Calculated properties

tetragonal CaSc2O (P4/nmm, #129) by r²SCAN -> bulk modulus K 70 GPa
Ba4Cu5Ag (P21/m) by r²SCAN -> bulk modulus K 23 GPa
tetragonal Sr3VO5 (P4212, #90) by r²SCAN -> bulk modulus K 56 GPa
triclinic Sc10C4O7 (P-1, #2) by r²SCAN -> bulk modulus K 157 GPa
monoclinic Ga3AlN4 (Pm, #6) by r²SCAN -> bulk modulus K 201 GPa
rhombohedral Sr4Ti3GeO12 (R-3m, #166) by r²SCAN -> bulk modulus K 191 GPa
hexagonal Zr2MoAl3 (P63/mmc, #194) by r²SCAN -> bulk modulus K 133 GPa
TbNiSn (Pnma) by r²SCAN -> bulk modulus K 96 GPa
monoclinic Li29Zn2O(CN2)15(NH2) (Cm, #8) by r²SCAN -> bulk modulus K 49 GPa
double perovskite Ca2MnWO6 by r²SCAN+U -> bulk modulus K 145 GPa
triclinic Dy14In2O23(O2) (P1, #1) by r²SCAN -> bulk modulus K 152 GPa
Rb2BaAu4 (Immm) by r²SCAN -> bulk modulus K 22 GPa